Computed values

[PBEsol] trigonal La3LuSc2O9 in P3m1, under biaxial strain of -1% in the (0001) plane: conduction-band effective mass = 1.80 m_e
[r²SCAN+D3(BJ)] CTe2 in P42/mnm: conduction-band effective mass = 0.59 m_e
[r²SCAN+D3(BJ)] As2Se3S in Cm (remark: doubtful): conduction-band effective mass = 0.34 m_e
[PBEsol] NaCaLuH6 in P-6, +0.8% biaxial strain in the (11-20) plane (remark: doubtful): conduction-band effective mass = 1.06 m_e
[HSE06] orthorhombic PZO in Amm2, +1.5% strain applied along the [001] axis: conduction-band effective mass = 0.35 m_e
[r2SCAN] orthorhombic AgAuAl2S4 in P222_1: conduction-band effective mass = 0.22 m_e
[mBEEF] trigonal HfPd2O6 in P-31m: conduction-band effective mass = 0.63 m_e
[rVV10] C17H10N5O8Se4 in P-1, on the lattice of C17H10N5O8S4 (remark: doubtful): conduction-band effective mass = 4.51 m_e
[r2SCAN] orthorhombic C6H3I3 in P2_12_12_1: conduction-band effective mass = 1.41 m_e
[BEEF-vdW] orthorhombic TlVF8 in Amm2, +2% strain applied along the [001] axis: conduction-band effective mass = 0.56 m_e
[r²SCAN+rVV10] rhombohedral Ca3SeO6 in R-3 (remark: doubtful): conduction-band effective mass = 0.69 m_e
[SOGGA] monoclinic Sr2HfPtO6 in C2/m (remark: doubtful): conduction-band effective mass = 0.48 m_e
[LAK] tetragonal BaCuPS4 in I-4: conduction-band effective mass = 1.55 m_e
[r²SCAN+rVV10] monoclinic C4H10F4GeS2 in P2_1/c, under 1.5 GPa (remark: doubtful): conduction-band effective mass = 3.28 m_e
[r²SCAN+D3(BJ)] VNbO5 in P4/nmm (remark: doubtful): conduction-band effective mass = 1.57 m_e
[GFN1-xTB (tight binding)] brookite (titania), +1.5% strain applied along the [100] axis (remark: doubtful): conduction-band effective mass = 2.84 m_e [expt.: unstrained TiO2 (anatase, I41/amd): electron mass 1 m_e (approximate)]